DFT results

cubic wolfram (W) (Pm-3n), Sn diffusion via vacancies, substitutional on the W site, paired with V_W
functional: r2SCAN
Q_Bader(Sn), lowest-energy state: 0.15 e
magnetic moment of the tin atom in the minimum-energy configuration: 0 μ_B
ΔV_rel (ground state): -3.5 Å3
minimum Sn-W distance in the ground state: 2.76 Å

4H-carborundum (P6_3mc), Zn substitutional on Si (Zn_Si), hexagonal Si site, net spin 2 μB at charge 0 and 1 μB at charge -1, metastable configuration at charges 0 and -1
functional: DD-r²SCAN
remark: the spin is unsure; the carrier changes its orbital on the way; from an extrapolated curve; such barriers missed their lab check, and real ones can be far lower
classical hole capture barrier at charge -1 from the configuration coordinate diagram: 0.31 eV

SiHI2 adsorbed on Si-terminated tetragonal MoSi2(112) precovered with 3.6 (Cp) per nm², 1.65 nm² surface supercell
functional: rev-vdW-DF2
remark: the layer rearranges into a higher form than its reference, and a lower one may exist; the search may have missed a lower arrangement of the layer
shortest I–Si bond length between adsorbate and surface: 3.00 Å
nearest-neighbour distance from adsorbate Si to surface Si: 2.43 Å
length of the longest I-Si bond within the adsorbed species: 2.55 Å
Si-H bond length of the adsorbed species: 1.50 Å

enol-form hfacH on a clean GaN(10-10) surface, coverage 1.01 × 10¹⁴ cm⁻², molecular state
functional: r²SCAN+rVV10
remark: not checked against measurements; at best metastable, as a reacted form is lower in r2SCAN+rVV10
adsorption energy, negative when adsorption is favourable: -2.80 eV

zinc blende Al0.75Sc0.25N with Zn on 2.08% of the cation sites and Zr on 2.08% of the cation sites, stress-free, one quasi-random Al34Sc12ZrZnN48 cell
functional: PBEsol
remark: not checked against measurements
a: 4.510 Å

(10-14) MgCl2 surface, reaction Mg* + 2 Cl* + 2 CH3SH(g) → Mg vacancy + Mg(SCH3)2(g) + 2 HCl(g) at a top Mg atom (originally bonded to 5 Cl), surface unit cell of 1.56 nm²
functional: ωB97M-V//r²SCAN+rVV10
remark: r2SCAN+rVV10 missed its lab check on which materials etch
total reaction energy per atom removed: 5.22 eV

Zr in place of one Mo atom in the top plane of the stepped Mo(321) surface
functional: BEEF-vdW on rescaled rev-vdW-DF2 geometries
remark: the same calculation in rev-vdW-DF2 missed its lab check on pure metals
Zr-for-Mo substitution energy vs. solid zirconium and molybdenum: -1.01 eV
segregation energy E_seg with respect to the same type of site at a depth of 4.0 Å (negative if this site is favoured): -0.82 eV

OH-covered wurtzite ZnO(0001) with 5.6 bridging OH groups per nm², reaction O-SnMe3* + H2O → O-SnMe2(OH)* + CH4 (co-reactant's ligand exchange; following O-H* + SnMe4 → O-SnMe3* + CH4; the grafted Sn is bonded to one O of the surface), surface cell area 1.08 nm²
functional: HSE06-D3(BJ)//r²SCAN+rVV10
remark: not checked against measurements; the polar slab has an unscreened field
pre-reaction adsorption energy, negative when bound: -1.25 eV
energy of the separated products relative to the separated reactants: -1.13 eV
reaction energy at the most stable site found, from separated reactants to separated products: -1.19 eV
E(adsorbed products) − E(separated reactants), before desorption: -1.29 eV
desorption energy of the gaseous product: 0.16 eV